crystal  symmetry  method  result
1144-type Fe4SrCsAs4  -  r²SCAN  elongation of the equilibrium shape 1; flatness of the equilibrium shape 2.456; share of the equilibrium shape on its main form of face 63 %; mean surface energy of the equilibrium shape 0.47 J/m²; formation energy of a 5 nm particle -0.403 eV per atom; sphericity of the equilibrium shape 0.79
Ni12VGe3  P4/mmm  r2SCAN+rVV10  elongation of the equilibrium shape 1; flatness of the equilibrium shape 1.07; mean surface energy of the equilibrium shape 2.384 J/m²; formation energy of a 5 nm particle -0.044 eV per atom; sphericity of the equilibrium shape 0.92
Sc5S7  C2/m  r2SCAN+rVV10  elongation of the equilibrium shape 1.02; flatness of the equilibrium shape 1.17; share of the equilibrium shape on its main form of face 40 %; mean surface energy of the equilibrium shape 0.81 J/m²; formation energy of a 5 nm particle -2.060 eV per atom; sphericity of the equilibrium shape 0.89
La4SnBi2  I-42d  r2SCAN+rVV10  elongation of the equilibrium shape 1; flatness of the equilibrium shape 1; mean surface energy of the equilibrium shape 0.96 J/m²; formation energy of a 5 nm particle -0.823 eV per atom; sphericity of the equilibrium shape 0.99
Ga3Co2Lu3  Cmcm  r2SCAN+rVV10  elongation of the equilibrium shape 1.09; flatness of the equilibrium shape 1.17; share of the equilibrium shape on its main form of face 21 %; mean surface energy of the equilibrium shape 1.64 J/m²; formation energy of a 5 nm particle -0.278 eV per atom; sphericity of the equilibrium shape 0.94
NiZrSi  Pnma  r²SCAN  elongation of the equilibrium shape 1.05; flatness of the equilibrium shape 1.051; share of the equilibrium shape on its main form of face 22 %; mean surface energy of the equilibrium shape 2.18 J/m²; formation energy of a 5 nm particle -0.681 eV per atom; sphericity of the equilibrium shape 0.95
SmCu2Ga2  P4/nmm  r²SCAN  elongation of the equilibrium shape 1; flatness of the equilibrium shape 1.01; share of the equilibrium shape on its main form of face 37 %; mean surface energy of the equilibrium shape 1.35 J/m²; formation energy of a 5 nm particle -0.315 eV per atom; sphericity of the equilibrium shape 0.96